DFT results

Within r2SCAN+rVV10, CdH$_2$Cl$_2$ (No. 12) is found to have a principal EFG component V$_{zz}$ at the Cd site of 1.78 ×10²¹ V/m², a cadmium electric field gradient (EFG) asymmetry parameter of 0.05, a principal EFG component V$_{zz}$ at the H site of 3.26 ×10²¹ V/m², a hydrogen electric field gradient (EFG) asymmetry parameter of 0.00, a magnitude of the H quadrupole coupling constant of 0.225 MHz and a highest nuclear quadrupole resonance frequency of hydrogen of 0.169 MHz.
Within DFT-r2SCAN, Bi$_2$CoSc$_6$ (No. 189) is found to have a Sc-3d N(E$_F$) per eV per Sc atom of 0.72, a Co-3d N(E$_F$) per eV per Co atom of 0.28, a Bi-6s N(E$_F$) per eV per Bi atom of 0.007 and a Bi-6p N(E$_F$) per eV per Bi atom of 0.065.
Within DFT-r2SCAN, InZn$_6$La$_2$ (No. 164) is found to have a width of the hyperbolic frequency range of 0.00 eV and a mean imaginary dielectric constant ε₂ due to interband transitions at wavelengths of 800 to 2500 nm of 48.
Within r2SCAN+rVV10, tetracarbonyldichloroosmium(II) (No. 15) is found to have a Bader partial charge averaged over Os sites of 1.34 e, a Bader partial charge averaged over C sites of 1.10 e, a Bader partial charge averaged over O sites of -1.14 e and a Bader partial charge averaged over Cl sites of -0.58 e.
Within r2SCAN+rVV10, MnTeS (No. 10) is found to have a Bader partial charge averaged over Mn sites of 1.09 e, a Bader partial charge averaged over Te sites of -0.25 e and a Bader partial charge averaged over S sites of -0.84 e.
Within DFT-r2SCAN, AgPtSr$_2$ (No. 11) is found to have a stiffness coefficient c$_{44}$ of 27.9 GPa, a stiffness coefficient c$_{55}$ of 19.4 GPa, a stiffness coefficient c$_{66}$ of 27.0 GPa, a stiffness coefficient c$_{15}$ of 1.1 GPa, a stiffness coefficient c$_{25}$ of -0.4 GPa and a stiffness coefficient c$_{35}$ of 1.4 GPa.
Within r2SCAN+rVV10, Sn$_2$TlCsF$_6$ (No. 38) is found to have an energy offset between the first and second valence bands of 0.70 eV.
VBeF$_4$ (No. 63) was studied in r2SCAN+U, where its energy offset ΔE to the next same-spin valence band equals 0.00 eV.
Fe3PdP8 (P2/m) was studied in DFT-r2SCAN, where its resistivity × MFP, worst axis equals 239 ×10⁻¹⁶ Ω m² and its charge-current spin polarization P$_j$ equals 53 %.
Within r2SCAN+U, SrFe$_2$P$_2$O$_8$ (No. 14) is found to have a stiffness coefficient c$_{46}$ of 5.8 GPa.
Within DFT-r2SCAN, Ga$_4$ZnAg$_5$ (No. 12) is found to have a volume-normalised absorption cross-section of a small spherical particle in water over 400–700 nm of 9.7 μm²/μm³ and a volume-normalised absorption cross-section of a small spherical particle in water over 700–1350 nm of 2.7 μm²/μm³.
Within DFT-HSE06, Na$_3$KCl$_4$ (No. 65) is found to have a calculated band-gap energy of 6.44 eV.
zirconium diarsenide (No. 129) was studied in DFT-r2SCAN, where its ω$_p$ equals 5.28 eV, its r.m.s. Fermi speed equals 8.08 ×10⁵ m/s, its bulk resistivity × electron mean free path equals 15.8 ×10⁻¹⁶ Ω m², its lowest plasma frequency ω$_p$ equals 2.47 eV, its maximum plasma energy ħω_p equals 6.22 eV and its resistivity–mean free path product along the best axis equals 11.9 ×10⁻¹⁶ Ω m².
Within DFT-r2SCAN, ScYSb (No. 129) is found to have a Sc spin moment magnitude (with SOC) of 0.31 μB and a total spin magnetic moment with spin-orbit coupling of 0.39 μB per formula unit.
GaYGe$_2$ (No. 123) was studied in DFT-r2SCAN, where its shear modulus of elasticity equals 34.6 GPa, its Young's modulus equals 90.5 GPa, its Poisson's ratio (μ) equals 0.31, its theoretical density equals 6.43 g/cm3, its bulk modulus of elasticity equals 78.3 GPa and its universal elastic anisotropy index equals 0.36.
Ti$_3$MgO$_6$ (No. 148) was studied in r2SCAN+U, where its stiffness coefficient c$_{15}$ equals -1.1 GPa.